| Compound | System | Functional | Remark | Energy relative to AbA BcB stacking [meV per unit cell] | Distance from the top atomic plane of the lower layer to the bottom atomic plane of the upper layer [Å] |
|---|---|---|---|---|---|
| bilayer of H-MoSeTe (Se-Mo-Te from the bottom) on H-MoSeTe (Te-Mo-Se from the bottom) midway between AbA BcB and AbA CaC stacking | sites lettered from the bottom, anions in capitals | optB86b-vdW | not checked against measurements; sensitive to the choice of valence shells | 20.12 | 3.201 |